formula  symmetry  functional  doping-limit window width [eV]
AgCdGaTe3  I-42d, tetragonal  derived from HSE06, and from the study of doping limits (r2SCAN+rVV10, against HSE06's band edges)  0.63
Ag2InGaTe4  I-4, tetragonal  derived from HSE06, and from the study of doping limits (r2SCAN, against HSE06's band edges)  1.09
BaRh2Si9  C2/c  derived from HSE06, and from the study of doping limits (r2SCAN, against HSE06's band edges)  1.45
Cd2Sn2As3P  C2  derived from HSE06, and from the study of doping limits (r2SCAN+rVV10, against HSE06's band edges)  1.18
chalcopyrite CuGaTe2  -  derived from HSE06, and from the study of doping limits (r2SCAN, against HSE06's band edges)  1.07
vacancy-ordered double perovskite Rb2SnBr6  -  derived from HSE06, and from the study of doping limits (r2SCAN, against HSE06's band edges)  2.51
Cd2SeO5  C2/c, monoclinic  derived from HSE06, and from the study of doping limits (r2SCAN, against HSE06's band edges)  1.19
SrPt4As6  C2/c, monoclinic  derived from HSE06, and from the study of doping limits (r2SCAN, against HSE06's band edges)  2.32
Sr12Al14O33  I-4, tetragonal  derived from HSE06, and from the study of doping limits (r2SCAN, against HSE06's band edges)  2.07
marcasite-type RuTe2  -  derived from HSE06, and from the study of doping limits (r2SCAN, against HSE06's band edges)  2.36
MgTe  F-43m, cubic  derived from HSE06, and from the study of doping limits (r2SCAN+rVV10, against HSE06's band edges)  3.06
Li2PO2N  Cmc21  derived from HSE06, and from the study of doping limits (r2SCAN+rVV10, against HSE06's band edges)  3.31